formula, space group, case, method, remark, result
cubic Si (elemental silicon), No. 227, "Ge_i at the 90° Shockley partial, Burgers vector 1/6⟨112⟩, line along ⟨110⟩, glide plane (111), core structure: glide set, with the single-period reconstruction, one defect per 15.4 Å of line", DFT (r2SCAN), -, "shortest interatomic distance to Ge at the core in charge state 0 2.40 Å; net atomic charge of Ge at the dislocation core from Löwdin population analysis, charge state 0 -0.07 e; distance of the lowest-energy site from the dislocation core centre, charge state 0 3.2 Å; excess Voronoi volume of its most stable site in the clean dislocation core, for charge state 0 3.1 %"
Ge interstitial in a-Zr₂Al₂O₇, -, "charge +2 e, most stable site in each amorphous cell, cell-averaged", DFT (r2SCAN), this method missed its lab check; a learned potential made the glass, separation of the germanium atom from its closest neighbor 1.90 Å
hexagonal AlN (aluminium nitride), No. 186, "Ge substituting for Al at an undissociated basal screw dislocation, Burgers vector 1/3⟨11-20⟩, line along ⟨11-20⟩, core structure: shuffle set, in the middle of a six-membered ring, one defect per 12.4 Å of line", DFT (r2SCAN), -, "nearest-neighbour distance of Ge in the bulk, charge state +1 1.87 Å; Löwdin charge of Ge in the bulk, charge state +1 1.27 e"
cubic GaSb (gallium(III) antimonide), No. 216, "Ge_Sb at the Sb core of the 90° Shockley partial dislocation, Burgers vector 1/6⟨112⟩, line along ⟨110⟩, glide plane (111), core structure: glide set, with the double-period reconstruction, one defect per 17.3 Å of line", DFT (r2SCAN), -, "nearest-neighbour distance of Ge in the bulk, charge state -1 2.46 Å; Löwdin charge of Ge in the bulk, charge state -1 -0.10 e"
InP, F-43m, "Ge on In's site at the In core of the perfect 60° dislocation, Burgers vector 1/2⟨110⟩, line along ⟨110⟩, glide plane (111), core structure: glide set, with a 5/7 ring and a single period, one defect per 16.7 Å of line", DFT (r2SCAN), -, "nearest-neighbour distance of Ge in the bulk, charge state +1 2.38 Å; Löwdin charge of Ge in the bulk, charge state +1 0.35 e"